First-principles data

- CeRuS3 (Pnma): DFT-r2SCAN magnetic moment per atom 0.00 μ_B/atom
- MnPd2Cu (I4/mmm): DFT-r2SCAN volume-normalized absorption cross section of a small nanosphere in water (400–700 nm) 12 μm²/μm³, volume-normalized absorption cross section of a small nanosphere in water (700–1350 nm) 5.5 μm²/μm³